{"compound": "amorphous zinc gallium tin oxide (Ga/(Zn+Ga+Sn) = 0.25, Sn/(Zn+Ga+Sn) = 0.18)", "method": "r²SCAN", "remark": "a learned potential made the glass", "low-frequency dielectric constant": 13.040}
{"compound": "a-Se-Ge-S (16 at.% Ge and 9 at.% S, balance Se)", "method": "r²SCAN", "remark": "a learned potential made the glass", "low-frequency dielectric constant": 8.134}